DFT results

At the HSEsol level, H incorporated on the O sublattice (site 1 of 2) in SiO2 [#72] (1 of 36 replaced) shows a calculated widest gap near the Fermi level of 3.860 eV, a calculated gap between filled and empty levels of 2.657 eV, a net spin moment of the cell of 1 μB and a largest spin moment on one atom of 0.132 μB. In the lab, undoped SiO2 (phase not stated) shows a band gap of 9.0 eV (300 K). According to SevenNet-0 (machine-learned potential), ordered ScZr0.75Ti0.25Co2 [#221] has a volume of 16 Å³/atom. According to r²SCAN+rVV10, Co incorporated on the Ag sublattice (site 1 of 2) in Ag2HgGeTe4 [#82] (1 of 8 replaced) (remark: doubtful: the moment doesn't fit the electron count, so bands are partly filled on this k-mesh) has a net spin moment of the cell of 2.359 μB and a largest spin moment on one atom of 2.094 μB. According to hybrid DFT (HSE06), the Ca2NF (0 0 1) surface [#227] (9.9 Å thick film) has a calculated smallest direct gap of 2.109 eV. At the DFT-PBEsol level, Sn incorporated on the Si sublattice (3-fold site) in Yb3Si5 [#157] (1 of 15 replaced) shows a substitution energy of 0.9 eV. According to HSE06+D3(BJ), Cd substituting for Bi in tetradymite-type Bi2Te2Se [R-3m] (1 in 14) (remark: doubtful: the k-mesh, or the interpolation on it, may be too coarse) has a calculated widest gap near the Fermi level of 0.885 eV. In experiments on Bi2Te2Se (R-3m), the band gap is 0.3 eV (n-type). According to hybrid DFT (HSE06), a (11-20) surface slab of InGa4Bi (thickness ~7 Å, Zn replacing the outermost Ga atoms) (remark: doubtful) has a work function of 4.1 eV. At the hybrid DFT (HSE06) level, CoPt3Ni2Si6 [#99] shows a density of states within about 0.4 eV of the Fermi level of 0.116 states/eV per atom. According to DFT-PBEsol, Hf incorporated on the Ti sublattice (site 1 of 2) in Ti4SnC2Se [#187] (1 of 16 replaced) has a density of states within about 0.4 eV of the Fermi level of 0.415 states/eV per atom. At the DFT (r2SCAN) level, neutral antisite Co on the Ta sublattice in TaIrCoAl [#99] (32-site supercell) shows a mean outward shift of the defect site's first shell of neighbours of -0.069 Å and a largest shift of a host atom of 0.182 Å. According to vdW-DF3-opt1, Au6Cu [P4/mmm] has a density of states within about 0.4 eV of the Fermi level of 0.271 states/eV per atom. According to DFT-PBEsol, the MnCo3 (0001) surface [#166] (15.8 Å thick film) (remark: doubtful: the cells may be in different spin or electronic states, so their differences needn't come from the stated change) has a surface energy of 3.0 J/m2. According to HSEsol, O incorporated on the N sublattice (next to 4 Ti and 2 Zr) in ordered Zr0.25Ti0.75N [#139] (1 of 16 replaced) has a density of states within about 0.4 eV of the Fermi level of 0.324 states/eV per atom. At the DFT-PBEsol level, the Pt5Ni (10-10) surface [#189] (4.1 Å thick film) shows a density of states within about 0.2 eV of the Fermi level of 1.878 states/eV per atom, a spin polarisation near the Fermi level of -13.14 % and a largest spin moment on one atom of 0.757 μB. According to HSE12, the (11-20) surface of Al2AsSb [P3m1] (8.3 Å film) has an ionization potential of 5.7 eV. At the DFT (r2SCAN) level, LaNbMnGe2 [#119] (remark: doubtful: it includes the strain energy of another functional's geometry) shows a formation energy of -0.6 eV/atom.